Simulation summary

beta-Rh2O3; r2SCAN; mean atoms-in-molecules (AIM) basin volume for Rh 11.8 Å³; mean atoms-in-molecules (AIM) basin volume for O 9.4 Å³
tetragonal V2FeRh (#123); r2SCAN; Drude plasma energy ħΩ_p 5.00 eV; r.m.s. Fermi speed 3.74 ×10⁵ m/s; ρ0 × λ 7.80 ×10⁻¹⁶ Ω m²; smallest principal plasma frequency 4.93 eV; highest plasma frequency ωp in any direction 5.12 eV; ρλ product along the best axis 7.69 ×10⁻¹⁶ Ω m²
Hf2TiZn5 (I4/mmm); r2SCAN (remark: metallic, and in good metals electrons carry most of the heat); ratio of bulk to shear moduli (K/G) 2.38; longitudinal acoustic velocity 4.38 km/s; speed of sound (transverse waves) 2.28 km/s; vm 2.55 km/s; Debye temperature θD 301 K; minimum phonon thermal conductivity 0.78 W/m-K
AgCu2InS4 (I-42m); r2SCAN; E_form -0.38 eV atom⁻¹